Bi2Sb2SeTe5 (C2/m, no. 12) was studied in r2SCAN+rVV10 (remark: doubtful: the gap is so narrow that the bands may be crossed or inverted), where its calculated direct gap Eg,dir equals 0.028 eV.